Simulation summary

1. BeO [P63/m], (0001) surface, 6.9 Å film: GGA-PBEsol calculated Eg^dir 5.930 eV [expt.: bulk BeO (P63mc): band gap 10.6 eV]